Calculated properties

crystal, space group, system, method, remark, result
Pb3SnTe4, P4/mmm, interstitial N, r2SCAN+rVV10, -, E_b of one added N atom -2.16 eV; ΔV_rel(N_i) 15.3 Å³; N-induced change in net cell magnetic moment (one atom added) 0.00 Bohr magnetons
SrAl4, #139, N in an interstitial position, DFT (r2SCAN), in a cell of 15 atoms, E_b of one added N atom 1.24 eV; ΔV_rel(N_i) 13.3 Å³